Computed values

ordered FeSi4As1.5P2.5 [P1], P1 ordering, 42% unlike pairs by PBEsol -> relative energy taking the P1 atomic ordering with 58% unlike-species pairs as zero 0.889 meV per atom